Calculated properties

compound & space group & case & method & remark & highest-frequency Γ mode without LO–TO splitting [1/cm] & experiment \\
\hline
YCd2SbO6 & R3 & +0.75% shear strain between [0001] and [11-20] & MACE-MPA-0 (machine-learned potential) & without LO-TO splitting & 669 & - \\
TaVMoRh & F-43m & - & GGA-PBEsol & without LO-TO splitting & 232 & - \\
ZnCd2HgSe4 & Pmm2 & - & PET-OMAD-S+D3(BJ) (machine-learned potential) & without LO-TO splitting & 218 & - \\
TlCu3O2 & P2 & at 20 GPa & GGA-PBEsol & without LO-TO splitting & 696 & - \\
BaLaCuO4 & I4mm & +2% biaxial strain in the (001) plane & MACE-MPA-0 (machine-learned potential) & without LO-TO splitting & 488 & - \\
Lu2TiO5 & Cmcm & - & GGA-PBEsol & without LO-TO splitting & 742 & - \\
Ca2Au3Ga & Cm & - & GGA-PBEsol & without LO-TO splitting & 209 & - \\
CuInSnTe3Se & P1 & - & PET-OMAD-S (machine-learned potential) & without LO-TO splitting & 200 & - \\
Zr2CB & P4mm & - & SevenNet-l3i5 (machine-learned potential) & without LO-TO splitting & 580 & - \\
Ca2AuCu3 & Cm & - & PET-OMat-S (machine-learned potential) & without LO-TO splitting & 200 & - \\
M'-YTaO4 & P2/c & - & r²SCAN & without LO-TO splitting & 815 & highest zone-centre phonon 818 cm⁻¹ (M' (modified monoclinic), powder, Raman-active modes only, Raman spectroscopy) \\
cubic CdO2 & Pa-3 & -1.2% biaxial strain in the (110) plane & GGA-PBEsol & without LO-TO splitting & 867 & - \\
CdZn4Se2Te3 & R3m & +2% uniaxial strain along [1-100], other dimensions held & GGA-PBEsol & without LO-TO splitting & 218 & - \\
MgCdZn2S4 & I-42m & - & GGA-PBEsol & without LO-TO splitting & 369 & - \\
Mg4ZnS5 & I-4m2 & - & PET-OMat-S (machine-learned potential) & without LO-TO splitting & 411 & - \\
KSrSb & P63/mmc & - & GGA-PBEsol & without LO-TO splitting & 145 & - \\